Within r2SCAN+rVV10, the reaction Zr(en)* + 4 F* → ZrF4(en)(g) (en = ethylenediamine) at the added Zr atom (originally bonded to 6 F) on β-ZrF₄(100) plus one ZrF₄ formula unit (1.54 nm² surface cell) (remark: not checked against measurements) is found to have a desorption energy of the etch product of 3.38 eV.